According to r2SCAN, monoclinic Ba$_{4}$Mo$_{2}$S$_{5}$O$_{3}$ (C2/m) (remark: doubtful: the cell and its end members may not have kept one structure) has a ΔH$_{mix}$ relative to Ba$_{2}$MoO$_{4}$ (I4/mmm) and Ba$_{2}$MoS$_{4}$ (I4/mmm) of 16.98 meV atom⁻¹.